{"compound": "bare Ru(0001)", "system": "band of the rock of CH3 bonded to N (mixed with the antisymmetric deformation of CH3 bonded to N; the highest in wavenumber of 4 such; 4 modes per cell) at the reacting site after the step Hf(NMe2)4 → Hf(NMe2)3* + NMe2*, 1.0 nm² cell", "method": "PBEsol", "remark": "not checked against measurements; the product may have lower forms", "per-cell infrared absorption intensity for light polarized normal to the surface [km/mol]": 9.6}
{"compound": "antipolar orthorhombic (Pbca) ZrO2 with N on 3.12% of the anion sites and compensating vacancies on 1.56% of the O sites", "system": "clamped to the polar phase's (111) plane at -2% biaxial strain, in its own lowest orientation, Zr32O61N2 cell", "method": "HSE06 on r2SCAN+rVV10 geometries", "remark": "not checked against measurements", "calculated band gap (counting any defect levels) [eV]": 4.48}
{"compound": "non-crystalline In-Zn oxide of metal composition In:Zn = 1:3", "system": "O atom (neighbours Zn at 1.99 Å (which has 4 O), Zn at 2.00 Å (4 O), Zn at 2.06 Å (4 O), In at 2.20 Å (4 O); 2.74 Å from the defect) at an O vacancy (charge +2; the missing O was bonded to 1 In and 3 Zn; nearest metals Zn at 2.3 Å, Zn at 2.3 Å, Zn at 2.5 Å, In at 2.5 Å and Zn at 3.1 Å), 1 eV broadening, energy scale calibrated to ZnO's measured peak", "method": "LAK with a full core hole on r2SCAN geometries", "remark": "not checked against measurements; a learned potential made the glass; includes a lasting rearrangement of the glass", "O K-edge absorption cross section at the 1st of 3 peaks [Mb]": 1.05, "oxygen K-edge photoabsorption cross section at peak 2 of 3 [Mb]": 0.72, "O K-edge XANES peak cross-section (peak 3 of 3) [Mb]": 0.59}
{"compound": "gas-phase protolysis TaH3Cp2 + PH3 → TaH3(PH2)Cp + CpH", "method": "transition-state theory with Eckart tunneling on r2SCAN-D4//ωB97X-D3(BJ)", "remark": "the same calculation in ωB97M-V missed its lab check on rates", "log10 rate constant (cm3 molecule-1 s-1, 100 °C, high-P limit)": -41.8, "log10 rate constant (cm3 molecule-1 s-1, 200 °C, high-P limit)": -35.7, "log10 rate constant (cm3 molecule-1 s-1, 300 °C, high-P limit)": -31.7, "log10 rate constant (cm3 molecule-1 s-1, 400 °C, high-P limit)": -28.8}
{"compound": "4H-silicon carbide", "system": "substitutional magnesium impurity at the silicon site neighboring a substitutional titanium impurity at the silicon site, on the quasi-cubic site of Si and the quasi-cubic site of Si, net spin 2 μB at charge 0 and 1 μB at charge -1", "method": "HISS", "remark": "the spin is unsure; this method missed its lab check", "(0/−) charge transition level above the VBM [eV]": 0.86, "(0/−) charge transition level below the CBM [eV]": 2.82}
{"compound": "reaction RhO(Cp)* → RhO* + (Cp)* on Rh(100)", "method": "harmonic transition-state theory on rev-vdW-DF2", "remark": "this method missed its lab check on barriers", "base-10 logarithm of the per-site reverse rate constant in s⁻¹ at 300 °C and unit coverages": 4.9}
{"compound": "CoI₂(a) → CoI(a) + I(a) on CoSi₂(110)-Co/Si", "method": "harmonic transition-state theory on rev-vdW-DF2", "remark": "this method missed its lab check on barriers; DFT didn't follow the whole path", "log₁₀ of the forward rate constant k_f (s⁻¹) at 200 °C": 12.0, "log₁₀ of the forward rate constant k_f (s⁻¹) at 300 °C": 12.2, "log₁₀ of the forward rate constant k_f (s⁻¹) at 400 °C": 12.3, "base-10 logarithm of the per-site reverse rate constant in s⁻¹ at 300 °C and unit coverages": 3.0}
{"compound": "amorphous Al₂O₃/amorphous InGa₃Zn₂O₈ heterostructure", "system": "O atom (bonded to 1 O at 1.46 Å and 2 Al at 1.87 to 1.90 Å; bonded to the added O; 3.4 Å into the amorphous Al2O3 from the interface) at interstitial O (charge 0; 2.9 Å into the amorphous Al2O3 from the interface) in a stack", "method": "PBEsol ΔSCF on HSE06 geometries", "remark": "atoms' shifts narrowly missed their lab check; one small model of the interface; includes a wider rearrangement of the stack; a final state kept from drawing electrons into an empty level", "O 1s binding energy shift relative to the average inside the defect-free amorphous Al₂O₃ [eV]": 1.95, "O 1s binding energy shift due to initial-state effects, relative to the line averaged over the interior of the amorphous Al₂O₃ before the defect is introduced [eV]": 2.40, "ΔBE(O 1s), final-state component, w.r.t. avg. BE inside defect-free a-Al₂O₃ [eV]": -0.45}
{"compound": "near-interface P vacancy, Al₂O₃ on In-terminated (001) InP", "system": "2.0 Å into the InP from interface 1, the upper cation-terminated (001) face of InP against Al2O3, at a site bonded to 4 In", "method": "r2SCAN", "remark": "one site in one model; includes a wider rearrangement of the stack; a charge may be bound only by the small cell; the same calculation in HSE06 missed its lab check", "ε(+1/0) − E_VBM, InP [eV]": 0.88}
{"compound": "non-crystalline In-Ga oxide of metal composition In:Ga = 3:1", "system": "O atom (bonded to 2 In and 1 Ga; 3.39 Å from the defect) at interstitial H (charge -1; as a hydroxyl; nearest metals In at 2.6 Å, In at 2.6 Å, In at 3.0 Å, In at 3.0 Å and Ga at 3.2 Å)", "method": "r2SCAN", "remark": "not checked against measurements; a learned potential made the glass; it may ionize in a larger cell; metals trap two of the electrons, and in HSE06 such forms are almost never as stable as charge +1; includes a lasting rearrangement of the glass; without the cell's charged background, about 0.2 eV higher per unit of positive charge; with the core hole its sign may differ", "initial-state O 1s core-level shift (CLS) from the mean O binding energy in the defect-free film [eV]": 0.20, "initial-state O 1s core-level binding energy shift relative to the same atom in the defect-free structure [eV]": -0.20}
{"compound": "non-crystalline In-Ga oxide of metal composition In:Ga = 1:2", "system": "O atom (bonded to 1 In and 3 Ga; 2.70 Å from the defect) at an O vacancy holding one H (charge -1; as H on metal; the missing O was bonded to 3 Ga; nearest metals Ga at 1.9 Å, Ga at 2.2 Å, Ga at 2.5 Å, Ga at 2.5 Å and Ga at 2.9 Å)", "method": "HSE06 on r2SCAN geometries", "remark": "such values missed their lab check; a learned potential made the glass; metals trap two of the electrons, and in HSE06 such forms are almost never as stable as charge +1; includes a lasting rearrangement of the glass", "C_Q(¹⁷O) [MHz]": 3.75}
{"compound": "bare Mo(110)", "system": "C atom (bonded to H and 2 C, and to Mo of the surface) of intact adsorbed RuCp2, coverage 0.89 per nm²", "method": "RPBE ΔSCF on r2SCAN+rVV10 geometries", "remark": "its lab check passed, but had no case like this; partly dissociated, with a bond stretched by over 18%", "C 1s BE (vs. E_F, one-point calibration to experiment) [eV]": 283.92}
{"compound": "N-on-O substitutional defect near the amorphous Al₂O₃/amorphous InGaZnO₄ heterointerface", "system": "2.6 Å into the amorphous Al2O3 from interface 2, at a site bonded to 2 Al", "method": "TASK", "remark": "one site in one model; the glass itself may hold the carrier; includes a wider rearrangement of the stack; not converged with the cell's size; an unsure charge correction; its depth differs with its charge; the same calculation in HSE06 missed its lab check", "thermodynamic charge-state transition energy (+4/+1) measured from the valence band top of amorphous InGaZnO₄ [eV]": 0.52}
{"compound": "amorphous In-Zn oxide (In:Zn = 1:1)", "system": "O atom (bonded to 3 In and 1 Zn; 2.92 Å from the defect) at an O vacancy holding one H (charge +1; as H on metal; the missing O was bonded to 2 In and 2 Zn; nearest metals Zn at 1.9 Å, In at 2.1 Å, Zn at 2.6 Å, In at 3.0 Å and In at 3.6 Å)", "method": "r2SCAN", "remark": "not checked against measurements; a learned potential made the glass; without the cell's charged background, about 0.2 eV higher per unit of positive charge; with the core hole its sign may differ", "initial-state O 1s core-level shift (CLS) from the mean O binding energy in the defect-free film [eV]": 0.23, "initial-state O 1s core-level binding energy shift relative to the same atom in the defect-free structure [eV]": -0.01}
{"compound": "non-crystalline In-Ga oxide of metal composition In:Ga = 2:1", "system": "O atom (bonded to 3 In; 2.95 Å from the defect) at an O vacancy holding two H (charge 0; as two H on metals; the missing O was bonded to 1 In and 2 Ga; nearest metals Ga at 2.0 Å, Ga at 2.1 Å, In at 2.4 Å, In at 2.9 Å and Ga at 3.6 Å)", "method": "LAK on r2SCAN geometries", "remark": "such values missed their lab check; a learned potential made the glass", "C_Q(¹⁷O) [MHz]": 4.21}
{"compound": "W(110) with half a monolayer of O adsorbed at three-fold hollows in a (2×1) pattern", "system": "C atom (in C2H6In; bonded to 3 H and In; one of 2 alike) of the adsorbed product of the step InMe3 → InMe2* + Me*, coverage 0.88 per nm²", "method": "r2SCAN ΔSCF on r2SCAN+rVV10 geometries", "remark": "its lab check passed, but had no case like this; the product may have lower forms", "C 1s BE (vs. E_F, one-point calibration to experiment) [eV]": 283.15}